crystal & symmetry & theory & small-sphere absorption in water over the 400–700 nm range [μm²/μm³] & small-sphere absorption in water over the 700–1350 nm range [μm²/μm³] \\
\hline
LaMg6Sn2 intermetallic & P4/mmm & r2SCAN & 13 & 3.7 \\
HfZr2O (hafnium zirconium oxide) & Pnna & r2SCAN & 15 & 4.6 \\